Simulation summary

Q: What does GGA-PBEsol give for neutral C in an interstitial position (C_i) in Pd5Ti3 (No. 72) (cell size N_atoms = 32) (remark: doubtful: it relaxed to a cell whose proportions differ from the given one's by over 8%)?
A: The mean density of states in a window of roughly ±0.4 eV centred on EF is 0.742 states/eV per atom.